Relaxed structures from a DFT study of Mg on Ga's site at the As core of the Frank partial of vacancy type in GaAs (F-43m)

They can include metastable forms and reference structures, such as a clean host or a free molecule. Learned potentials proposed many of the starting structures, and made any amorphous part.

The defect in the dipole's cell (As308Ga307Mg), relaxed in r2SCAN:
616
Lattice="21.3215 -21.2769 -1.8854 20.0624 21.2769 1.9412 0 0 16.0337" pbc="T T T"
Ga 10.298 -3.626 -0.053
Ga 26.284 -11.032 0.031
As 26.287 -8.575 0.033
Ga 28.535 -7.611 0.007
As 33.068 -7.449 0.033
Ga 7.867 -6.611 0.046
As 28.508 -5.202 0.022
Ga 24.007 -4.541 0.04
As 7.916 -4.15 0.038
Ga 30.554 -3.88 0.034
As 35.28 -3.734 0.05
Ga 3.359 -2.95 0.032
As 24.104 -2.107 0.037
Ga 29.542 -1.695 0.037
Ga 26.367 -1.22 0.021
As 3.512 -0.468 0.044
As 19.109 -18.346 0.092
Ga 21.499 -17.586 0.093
As 21.586 -15.121 0.073
Ga 23.945 -14.343 0.059
Ga 16.95 -14.106 0.078
As 23.969 -11.877 0.051
As 17.003 -11.641 0.071
Ga 19.349 -10.953 0.065
Ga 12.433 -10.407 0.079
As 19.379 -8.502 0.062
As 12.446 -7.955 0.089
Ga 21.701 -7.756 0.052
Ga 14.816 -7.394 0.058
Ga 35.274 -6.26 0.051
As 21.708 -5.31 0.052
As 14.847 -4.963 0.058
Ga 17.193 -4.331 0.064
Ga 37.64 -2.852 0.056
As 17.25 -1.911 0.084
Ga 19.563 -1.174 0.066
Ga 12.713 -0.654 0.054
As 37.71 -0.357 0.051
Ga 14.949 2.104 0.208
As 12.598 1.7 0.819
Ga 9.459 7.594 1.805
As 14.093 7.656 1.922
As 9.527 10.05 1.881
As 16.306 11.027 1.949
Ga 11.683 11.339 1.914
Ga 29.682 -10.612 2.022
As 29.757 -8.149 2.034
Ga 25.147 -7.763 2.04
Ga 31.891 -6.782 2.042
As 25.148 -5.313 2.041
Ga 27.407 -4.384 2.025
As 31.887 -4.27 2.039
As 4.5 -3.844 2.035
Ga 34.057 -2.934 2.047
As 27.728 -1.953 2.029
Ga 22.997 -1.245 2.045
As 34.066 -0.306 2.041
Ga 31.877 0.993 2.03
As 22.988 1.182 2.043
Ga 25.296 1.957 2.03
As 4.984 2.812 2.012
As 32.158 3.476 2.022
Ga 7.379 3.671 2.019
Ga 34.545 4.028 2.024
As 25.301 4.364 2.021
As 18.537 4.522 2.043
Ga 27.648 4.93 2.019
Ga 20.824 5.305 2.024
As 7.341 6.235 1.962
As 34.654 6.515 2.014
As 27.724 7.364 2.004
As 20.844 7.744 1.992
Ga 30.105 7.865 2.008
Ga 23.159 8.485 1.996
Ga 16.336 8.585 1.962
As 30.124 10.322 2
As 23.187 10.926 1.982
Ga 25.528 11.613 1.989
Ga 18.611 11.868 1.964
As 25.565 14.056 1.979
As 18.636 14.323 1.955
Ga 20.977 15.107 1.966
As 21.047 17.565 1.96
As 22.684 -18.409 2.104
Ga 17.941 -17.496 2.095
As 25.117 -15.147 2.072
As 18.065 -15.016 2.081
Ga 20.428 -14.283 2.078
Ga 27.447 -14.26 2.051
As 20.48 -11.819 2.068
As 27.465 -11.764 2.051
As 13.548 -11.34 2.072
Ga 22.816 -11.049 2.057
Ga 15.902 -10.721 2.074
As 22.84 -8.589 2.053
As 15.923 -8.27 2.074
As 8.957 -7.563 2.054
Ga 18.271 -7.626 2.067
Ga 11.309 -6.962 2.065
As 18.294 -5.188 2.07
As 11.326 -4.485 2.064
Ga 20.609 -4.455 2.058
Ga 13.734 -4.119 2.066
Ga 6.882 -3.148 2.06
As 20.691 -2.018 2.06
As 13.711 -1.725 2.067
Ga 16.081 -1.079 2.076
As 7.135 -0.675 2.077
Ga 4.826 0.291 2.054
Ga 38.955 0.451 2.052
As 16.253 1.314 2.088
Ga 18.518 2.092 2.059
Ga 13.986 5.26 2.126
As 11.563 4.76 2.521
As 12.734 1.498 3.356
As 10.851 6.89 3.663
Ga 12.898 8.281 3.905
As 12.891 10.715 3.924
As 15.148 14.25 3.944
As 17.503 17.598 3.949
As 19.971 20.876 3.95
As 12.449 -7.941 4.044
Ga 28.509 -7.577 4.029
As 33.074 -7.467 4.043
As 28.495 -5.179 4.038
Ga 24.01 -4.542 4.047
Ga 30.553 -3.877 4.041
As 35.28 -3.737 4.05
Ga 3.352 -2.959 4.029
Ga 29.541 -1.694 4.019
Ga 26.369 -1.225 4.043
As 3.479 -0.476 4.015
Ga 1.153 0.394 4.006
As 30.535 0.502 4.038
Ga 35.361 0.513 4.037
As 26.4 1.155 4.043
Ga 21.858 2.02 4.048
Ga 15.026 2.109 4.018
As 8.539 2.607 4.04
As 35.619 3.044 4.033
Ga 3.761 3.646 3.99
As 28.737 4.121 4.042
As 21.913 4.454 4.036
Ga 31.126 4.479 4.038
Ga 24.221 5.196 4.041
Ga 17.428 5.344 4.045
As 31.212 6.937 4.018
Ga 33.578 7.477 4.02
As 24.271 7.625 4
As 17.437 7.778 3.986
Ga 26.612 8.281 3.987
Ga 19.732 8.586 3.997
As 26.641 10.713 3.986
As 19.746 11.033 3.975
Ga 29.017 11.257 4
Ga 15.131 11.773 3.952
Ga 22.072 11.798 3.983
As 22.116 14.251 3.973
Ga 24.469 14.969 3.983
Ga 17.466 15.13 3.957
Ga 19.873 18.399 3.958
As 19.109 -18.347 4.103
Ga 21.499 -17.588 4.108
As 21.581 -15.123 4.088
Ga 23.937 -14.346 4.078
Ga 16.948 -14.112 4.083
As 23.96 -11.878 4.066
As 17.003 -11.646 4.075
Ga 19.349 -10.955 4.072
Ga 26.268 -11.028 4.053
Ga 12.439 -10.394 4.06
As 26.277 -8.57 4.05
As 19.381 -8.504 4.069
Ga 21.703 -7.758 4.059
Ga 14.815 -7.374 4.084
Ga 7.86 -6.637 4.064
Ga 35.275 -6.264 4.057
As 21.711 -5.312 4.059
As 14.84 -4.938 4.092
Ga 17.19 -4.327 4.075
As 7.899 -4.173 4.071
Ga 37.639 -2.852 4.063
As 24.105 -2.108 4.051
As 17.247 -1.907 4.063
Ga 19.56 -1.167 4.054
Ga 12.69 -0.785 4.121
As 37.709 -0.355 4.054
As 19.559 1.264 4.09
As 15.167 4.504 4.084
Ga 10.265 -3.64 4.172
Ga 8.181 0.089 4.166
Ga 11.012 3.093 4.229
As 10.332 -1.22 4.815
Ga 28.615 1.831 4.798
Ga 9.557 7.322 5.79
As 9.597 9.876 5.835
As 7.344 6.151 5.904
As 13.993 7.525 5.939
Ga 11.683 11.31 5.926
As 27.485 -11.801 6.038
Ga 29.713 -10.667 5.957
As 29.771 -8.187 6.004
Ga 31.889 -6.783 6.038
Ga 27.405 -4.373 6.044
As 31.887 -4.267 6.045
As 4.468 -3.849 6.044
As 27.747 -1.947 6.042
As 34.125 -0.337 6.049
Ga 4.656 0.332 6.04
Ga 31.935 0.872 6.039
As 22.944 1.17 6.048
Ga 25.223 1.916 6.036
As 4.953 2.817 6.002
As 32.155 3.412 6.03
Ga 7.379 3.596 6.014
Ga 34.53 4.018 6.035
As 25.342 4.345 6.027
Ga 27.673 5.065 6.024
Ga 20.805 5.294 6.041
As 34.651 6.506 6.026
As 27.711 7.462 6.011
As 20.856 7.735 5.998
Ga 30.109 7.885 6.015
Ga 16.247 8.515 5.98
Ga 23.167 8.484 6.002
As 30.132 10.337 6.007
As 23.187 10.924 5.989
As 16.281 10.979 5.962
Ga 25.532 11.589 5.997
Ga 18.59 11.844 5.975
As 25.561 14.038 5.991
As 18.625 14.306 5.964
Ga 20.968 15.097 5.973
As 21.04 17.557 5.965
As 22.693 -18.409 6.118
Ga 17.938 -17.494 6.103
As 25.137 -15.151 6.078
As 18.06 -15.014 6.091
Ga 20.421 -14.282 6.088
Ga 27.495 -14.312 6.052
As 20.476 -11.817 6.078
As 13.539 -11.32 6.077
Ga 22.81 -11.045 6.068
Ga 15.901 -10.735 6.079
As 22.838 -8.586 6.064
As 15.926 -8.291 6.075
Ga 25.142 -7.753 6.051
As 8.974 -7.577 6.064
Ga 18.27 -7.632 6.074
Ga 11.36 -7.093 6.075
As 25.147 -5.305 6.053
As 18.292 -5.196 6.074
As 11.41 -4.666 6.078
Ga 20.605 -4.461 6.063
Ga 13.744 -4.01 6.096
Ga 6.838 -3.169 6.072
Ga 34.071 -2.951 6.054
As 20.664 -2.027 6.064
As 13.849 -1.564 6.129
Ga 22.974 -1.256 6.052
Ga 16.199 -1.033 6.08
As 6.914 -0.64 6.13
Ga 38.955 0.449 6.064
As 16.047 1.37 6.128
Ga 18.381 2.108 6.077
As 18.505 4.535 6.07
Ga 13.891 5.073 6.069
As 12.099 3.435 6.365
As 10.379 -1.192 7.344
Ga 28.615 1.833 7.271
As 10.705 6.855 7.847
Ga 12.826 8.197 7.937
As 12.873 10.662 7.935
Ga 26.282 -11.031 8.04
As 26.285 -8.574 8.046
Ga 28.533 -7.61 8.02
As 33.068 -7.455 8.048
As 28.507 -5.202 8.036
Ga 30.554 -3.881 8.049
Ga 10.28 -3.622 7.983
Ga 26.368 -1.219 8.036
Ga 8.33 0.202 7.987
Ga 1.156 0.395 8.041
As 30.533 0.502 8.039
As 26.401 1.16 8.031
As 19.565 1.259 8.05
As 35.618 3.041 8.04
Ga 3.775 3.646 8.01
As 28.736 4.127 8.011
As 21.922 4.452 8.039
Ga 31.127 4.48 8.018
Ga 24.226 5.194 8.013
As 31.212 6.938 8.018
Ga 33.575 7.491 8.024
As 24.269 7.624 8.012
As 17.446 7.779 7.982
Ga 26.61 8.277 8.033
Ga 19.739 8.585 7.991
As 26.639 10.708 8.012
As 19.748 11.032 7.981
Ga 29.013 11.247 8.012
Ga 15.109 11.756 7.957
Ga 22.072 11.795 7.99
As 15.141 14.242 7.952
As 22.11 14.248 7.981
Ga 24.461 14.961 7.988
Ga 17.462 15.127 7.964
As 17.502 17.598 7.957
Ga 19.877 18.401 7.967
As 19.983 20.879 7.964
As 19.107 -18.346 8.11
Ga 21.498 -17.584 8.115
As 21.583 -15.12 8.09
Ga 23.941 -14.343 8.078
Ga 16.949 -14.107 8.095
As 23.967 -11.877 8.067
As 17.003 -11.642 8.087
Ga 19.349 -10.954 8.082
Ga 12.434 -10.407 8.093
As 19.38 -8.504 8.078
As 12.449 -7.954 8.102
Ga 21.701 -7.757 8.068
Ga 14.818 -7.393 8.073
Ga 7.867 -6.641 8.063
Ga 35.273 -6.263 8.068
As 21.709 -5.311 8.068
As 14.849 -4.962 8.071
Ga 24.007 -4.539 8.057
Ga 17.194 -4.33 8.079
As 7.916 -4.175 8.055
As 35.278 -3.736 8.067
Ga 3.356 -2.956 8.051
Ga 37.637 -2.853 8.073
As 24.106 -2.106 8.052
As 17.248 -1.91 8.096
Ga 29.543 -1.695 8.054
Ga 19.561 -1.172 8.079
Ga 12.698 -0.598 8.105
As 3.489 -0.471 8.068
As 37.703 -0.357 8.067
Ga 35.358 0.511 8.062
Ga 21.862 2.018 8.053
As 8.582 2.821 8.053
As 15.104 4.521 8.116
Ga 17.381 5.348 8.078
Ga 14.948 2.116 8.232
Ga 10.726 4.338 8.16
As 12.597 1.732 8.897
Ga 9.47 7.565 9.806
As 14.091 7.654 9.942
As 9.532 10.028 9.892
Ga 11.683 11.331 9.929
Ga 27.45 -14.266 10.042
Ga 29.681 -10.612 10.025
As 29.756 -8.15 10.044
Ga 27.407 -4.384 10.04
As 27.728 -1.953 10.045
Ga 4.814 0.309 10.047
Ga 31.876 0.992 10.047
Ga 25.296 1.957 10.046
As 4.973 2.814 10.033
As 32.158 3.475 10.038
Ga 34.544 4.027 10.041
As 25.302 4.364 10.038
Ga 27.648 4.93 10.035
Ga 20.823 5.305 10.04
As 7.358 6.185 9.96
As 34.653 6.513 10.029
As 27.725 7.362 10.021
As 20.845 7.744 10.009
Ga 30.106 7.863 10.025
Ga 23.159 8.484 10.012
Ga 16.335 8.583 9.979
As 30.126 10.318 10.017
As 23.187 10.926 9.999
As 16.306 11.025 9.967
Ga 25.527 11.608 10.005
Ga 18.612 11.867 9.981
As 25.563 14.053 9.996
As 18.636 14.322 9.972
Ga 20.977 15.106 9.984
As 21.044 17.564 9.978
As 22.685 -18.409 10.122
Ga 17.941 -17.496 10.113
As 25.119 -15.15 10.084
As 18.065 -15.016 10.099
Ga 20.427 -14.283 10.097
As 20.48 -11.819 10.085
As 27.466 -11.768 10.05
As 13.549 -11.343 10.085
Ga 22.816 -11.048 10.073
Ga 15.903 -10.723 10.089
As 22.84 -8.589 10.07
As 15.925 -8.273 10.087
Ga 25.147 -7.763 10.055
As 8.961 -7.572 10.073
Ga 18.273 -7.627 10.082
Ga 11.313 -6.97 10.076
Ga 31.89 -6.783 10.055
As 25.148 -5.313 10.057
As 18.298 -5.19 10.083
As 11.331 -4.491 10.08
Ga 20.611 -4.455 10.073
As 31.886 -4.27 10.055
Ga 13.738 -4.12 10.078
As 4.508 -3.834 10.053
Ga 6.901 -3.167 10.06
Ga 34.055 -2.934 10.064
As 20.696 -2.019 10.07
As 13.715 -1.725 10.078
Ga 23 -1.245 10.06
Ga 16.088 -1.077 10.089
As 7.178 -0.654 10.052
As 34.065 -0.307 10.059
Ga 38.945 0.452 10.068
As 22.99 1.182 10.058
As 16.255 1.316 10.106
Ga 18.521 2.093 10.076
Ga 7.385 3.597 10.055
As 18.536 4.523 10.059
Ga 13.987 5.259 10.146
As 11.565 4.737 10.561
As 12.745 1.491 11.414
As 10.848 6.883 11.684
Ga 12.896 8.277 11.924
As 12.89 10.712 11.941
Ga 28.51 -7.577 12.042
Ga 29.54 -1.694 12.037
As 3.48 -0.476 12.013
Ga 1.154 0.394 12.01
Ga 15.039 2.11 12.044
As 35.619 3.045 12.05
Ga 3.764 3.643 12.026
As 31.212 6.936 12.035
Ga 33.579 7.475 12.036
As 24.271 7.625 12.017
As 17.438 7.78 12.004
Ga 26.612 8.279 12.003
Ga 19.734 8.588 12.014
As 26.642 10.712 12.003
As 19.748 11.036 11.992
Ga 29.018 11.249 12.017
Ga 15.13 11.771 11.969
Ga 22.075 11.8 12
As 15.147 14.249 11.96
As 22.121 14.255 11.99
Ga 24.476 14.973 12.003
Ga 17.465 15.129 11.973
As 17.5 17.597 11.966
Ga 19.87 18.398 11.976
As 19.957 20.875 11.967
As 19.11 -18.347 12.12
Ga 21.501 -17.59 12.127
As 21.584 -15.124 12.104
Ga 23.942 -14.347 12.094
Ga 16.948 -14.112 12.1
As 23.961 -11.879 12.081
As 17.003 -11.646 12.092
Ga 19.35 -10.955 12.09
Ga 26.271 -11.032 12.061
Ga 12.441 -10.401 12.073
As 26.278 -8.573 12.062
As 19.381 -8.504 12.086
As 12.453 -7.951 12.054
Ga 21.704 -7.758 12.076
As 33.073 -7.462 12.058
Ga 14.818 -7.378 12.096
Ga 7.861 -6.637 12.077
Ga 35.275 -6.262 12.073
As 21.712 -5.312 12.076
As 28.494 -5.179 12.053
As 14.845 -4.944 12.102
Ga 24.011 -4.543 12.064
Ga 17.194 -4.33 12.088
As 7.905 -4.175 12.084
Ga 30.552 -3.878 12.057
As 35.279 -3.736 12.066
Ga 3.355 -2.959 12.051
Ga 37.638 -2.851 12.081
As 24.105 -2.109 12.067
As 17.263 -1.911 12.068
Ga 19.572 -1.167 12.064
Ga 26.369 -1.226 12.061
Ga 12.712 -0.808 12.138
As 37.708 -0.355 12.073
As 30.535 0.501 12.056
Ga 35.36 0.513 12.055
As 26.4 1.155 12.06
As 19.564 1.264 12.104
Ga 21.861 2.021 12.063
As 8.549 2.601 12.089
As 28.737 4.121 12.059
As 15.169 4.505 12.105
As 21.914 4.455 12.052
Ga 31.126 4.478 12.055
Ga 24.221 5.196 12.057
Ga 17.43 5.346 12.062
Ga 10.278 -3.659 12.187
Ga 8.225 0.076 12.197
Ga 11.021 3.084 12.286
As 10.376 -1.257 12.826
Ga 28.615 1.83 12.815
Ga 9.543 7.35 13.796
As 9.592 9.896 13.845
As 7.332 6.19 13.904
Ga 11.682 11.317 13.94
Ga 29.711 -10.657 13.974
As 29.77 -8.179 14.02
Ga 4.694 0.304 14.024
As 4.972 2.808 14.022
As 32.155 3.412 14.047
As 25.342 4.345 14.043
Ga 27.673 5.065 14.041
As 34.651 6.506 14.044
As 13.995 7.528 13.959
As 27.71 7.461 14.028
As 20.856 7.736 14.015
Ga 30.109 7.884 14.033
Ga 16.249 8.517 13.998
Ga 23.168 8.485 14.019
As 30.132 10.336 14.026
As 23.187 10.924 14.006
As 16.282 10.981 13.979
Ga 25.532 11.589 14.013
Ga 18.591 11.845 13.992
As 25.562 14.038 14.009
As 18.626 14.307 13.981
Ga 20.969 15.097 13.99
As 21.042 17.558 13.98
As 22.698 -18.411 14.133
Ga 17.939 -17.494 14.12
As 25.141 -15.155 14.094
As 18.062 -15.014 14.108
Ga 20.424 -14.282 14.104
Ga 27.49 -14.294 14.067
As 20.478 -11.817 14.095
As 27.483 -11.788 14.054
As 13.538 -11.32 14.095
Ga 22.813 -11.046 14.084
Ga 15.901 -10.735 14.096
As 22.839 -8.586 14.081
As 15.925 -8.29 14.092
Ga 25.145 -7.758 14.068
As 8.972 -7.572 14.084
Ga 18.27 -7.632 14.091
Ga 11.363 -7.11 14.086
Ga 31.888 -6.779 14.055
As 25.148 -5.308 14.07
As 18.291 -5.196 14.092
As 11.421 -4.696 14.088
Ga 20.605 -4.461 14.08
Ga 27.406 -4.376 14.061
As 31.887 -4.264 14.062
Ga 13.75 -4.021 14.106
As 4.467 -3.857 14.061
Ga 6.83 -3.149 14.069
Ga 34.072 -2.949 14.071
As 20.664 -2.026 14.081
As 27.746 -1.949 14.06
As 13.895 -1.584 14.129
Ga 22.975 -1.257 14.07
Ga 16.229 -1.04 14.087
As 6.919 -0.667 14.111
As 34.126 -0.337 14.067
Ga 38.963 0.449 14.079
Ga 31.936 0.872 14.057
As 22.944 1.17 14.066
As 16.062 1.364 14.145
Ga 25.223 1.916 14.053
Ga 18.389 2.109 14.093
Ga 7.388 3.655 14.052
Ga 34.53 4.018 14.052
As 18.507 4.535 14.086
Ga 13.898 5.076 14.093
Ga 20.807 5.295 14.057
As 12.083 3.479 14.427
As 10.43 -1.242 15.339
Ga 28.615 1.833 15.289
As 10.691 6.928 15.863
Mg 8.414 0.327 16.031
As 26.4 1.159 16.049
Ga 3.783 3.637 16.023
As 28.736 4.127 16.028
Ga 31.127 4.48 16.036
Ga 24.226 5.195 16.03
As 31.211 6.939 16.036
Ga 33.575 7.491 16.042
As 24.269 7.624 16.029
As 17.446 7.778 15.999
Ga 12.833 8.216 15.953
Ga 26.61 8.277 16.049
Ga 19.739 8.584 16.008
As 12.873 10.675 15.952
As 26.637 10.708 16.029
As 19.747 11.03 15.998
Ga 29.011 11.252 16.029
Ga 15.111 11.761 15.974
Ga 22.071 11.793 16.007
As 15.142 14.246 15.968
As 22.108 14.244 15.998
Ga 24.456 14.959 16.006
Ga 17.463 15.129 15.981
As 17.504 17.6 15.973
Ga 19.88 18.402 15.984
As 19.994 20.879 15.977
Ga 1.178 0.39 16.054
As 30.533 0.502 16.056
Ga 35.363 0.512 16.079
As 19.568 1.258 16.068
Ga 21.863 2.018 16.071
As 8.626 3.002 16.075
As 35.619 3.042 16.057
As 15.11 4.514 16.136
As 21.922 4.452 16.056
Ga 17.383 5.346 16.096
Ga 10.678 4.457 16.161
